{"formula": "La3CoRu", "sg": "P2_1/m, No. 11", "xc": "r²SCAN", "elastic constant (C44) [GPa]": 20.3, "elastic constant (C55) [GPa]": 12.5, "elastic constant (C66) [GPa]": 14.3, "elastic constant (C15) [GPa]": -1.1, "elastic constant (C25) [GPa]": 3.9, "elastic constant (C35) [GPa]": -2.3}